DFT results

crystal  symmetry  case  functional  remark  result
Sn2Pt2SSe7  Cm  isolated sheet, number of layers: 2  TASK  -  average electron effective mass 0.66 m_0
BaZrSiO5  C2/c  neutral Zr vacancy defect, simulation box of 32 atoms  r2SCAN+D3(BJ)  -  M_tot per cell 4 Bohr magnetons; largest local magnetic moment (spin contribution) 1.231 Bohr magnetons
Bi2SO6  C2/c  H atom occupying an O lattice site (site 1 of 3), x_H = 4.17%  MGGAC  -  M_tot per cell 1.002 Bohr magnetons; largest local magnetic moment (spin contribution) 0.455 Bohr magnetons
Pb5SnS4Se2  Pm  neutral S antisite on the Se site (next to 5 Pb and 1 Sn), simulation box of 24 atoms  DFT-r2SCAN  -  mean outward NN displacement Δr around the defect -0.046 angstrom; largest displacement of a host atom 0.074 angstrom
Pt3SeS5  Cm  -  rev-vdW-DF2  doubtful: it includes the strain energy of another functional's geometry  ΔEf -0.47 eV atom⁻¹
Sc4Zn3Si  R-3m  -  DFT-HSE06  -  density of states within about 0.4 eV of the Fermi energy 0.463 states/eV per atom
Ta6Mo  R-3m  Nb substituting for Ta (next to 3 Mo and 11 Ta), 1 in 24  r2SCAN+SOC  -  density of states within about 0.4 eV of the Fermi energy 1.134 states/eV per atom
Pt5S5Se4Te  P3m1  neutral Se vacancy (site 4 of 4), 45-atom cell  HSE06+D3(BJ)  -  density of states within about 0.4 eV of the Fermi energy 0.205 states/eV per atom